DFT results

Compound; Case; Functional; Remark; A_iso(¹³C) [MHz]; Dipolar ¹³C hyperfine coupling constant T (A∥ = a_iso + 2T) [MHz]
4H-SiC; interstitial F atom adjacent to Si-site P (F_i–P_Si), 4H polytype, charge +1, spin 1/2, on the quasi-cubic site of Si, about C1 symmetry, nucleus: C with 1 P at 1.80 Å and 3 Si at 1.89 to 1.93 Å, 2.65 Å from the atom with the most spin; r2SCAN on HSE06 geometries; "this charge is never the stable one; in a test radical the isotropic part was over 25% off the all-electron value"; 16.8; 2.97
diamond (C); substitutional Sn atom adjacent to a substitutional Be atom (SnC–BeC), charge +1, spin 1/2, about Cs symmetry, nucleus: C with 4 C at 1.53 to 1.55 Å, 2.36 Å from the atom with the most spin, mean of 2 alike; r2SCAN on HSE06 geometries; in a test radical the isotropic part was over 25% off the all-electron value; 9.50; 2.67